Simulation summary

Compound, Case, Method, Remark, Result
gas-phase reaction RhCl(PF3)2 → RhCl(PF3) + PF3, -, a collision-limit estimate on r2SCAN-D4//PBE0-D3(BJ), not checked against measurements; spin-orbit coupling is treated only roughly; a ground state's spin is unsure, log10 of an upper bound on the high-pressure rate constant in s⁻¹ at 300 °C -1.1; log10 of an upper bound on the high-pressure rate constant in s⁻¹ at 400 °C 1.9
gas-phase reaction [AlMe2(OMe)]2 → 2 AlMe2(OMe), -, a collision-limit estimate on CCSD(T)//PBE0-D3(BJ), not checked against measurements, log10 of an upper bound on the high-pressure rate constant in s⁻¹ at 200 °C -6.5; log10 of an upper bound on the high-pressure rate constant in s⁻¹ at 300 °C -1.8; log10 of an upper bound on the high-pressure rate constant in s⁻¹ at 400 °C 1.5
gas-phase reaction Hf(tBu)(OMe)3 → Hf(OMe)3 + tBu, -, a collision-limit estimate on r2SCAN-D4//PBE0-D3(BJ), not checked against measurements, log10 of an upper bound on the high-pressure rate constant in s⁻¹ at 200 °C -6.2; log10 of an upper bound on the high-pressure rate constant in s⁻¹ at 300 °C -1.5; log10 of an upper bound on the high-pressure rate constant in s⁻¹ at 400 °C 1.8
gas-phase reaction Sc(OAc)3 → Sc(OAc)2 + OAc, -, a collision-limit estimate on ωB97M-V//PBE0-D3(BJ), not checked against measurements, log10 of an upper bound on the high-pressure rate constant in s⁻¹ at 200 °C -42.0; log10 of an upper bound on the high-pressure rate constant in s⁻¹ at 300 °C -31.2; log10 of an upper bound on the high-pressure rate constant in s⁻¹ at 400 °C -23.6
gas-phase reaction Mg(Me-amd)2 → Mg(Me-amd) + Me-amd, "Me-amd: N,N'-dimethylacetamidinato", a collision-limit estimate on ωB97M(2)//PBE0-D3(BJ), not checked against measurements, log10 of an upper bound on the high-pressure rate constant in s⁻¹ at 200 °C -26.4; log10 of an upper bound on the high-pressure rate constant in s⁻¹ at 300 °C -18.1; log10 of an upper bound on the high-pressure rate constant in s⁻¹ at 400 °C -12.3